DFT results

1. V2CuS4 [Imm2]: WC V/N 17.8 Å³ per atom
2. monoclinic Li2Ta3Nb3O16 (lithium tantalum niobium oxide) [#5]: DFT-PBEsol V/N 11.4 Å³ per atom
3. hexagonal HfTaNb4N6 (hafnium tantalum niobium nitride) [#187]: PET-MAD-S 1.6 (machine-learned potential) V/N 10.8 Å³ per atom
4. InBN2 [P-4m2], -1.5% biaxial strain in the (110) plane: PET-MAD-S 1.6 (machine-learned potential) V/N 9.8 Å³ per atom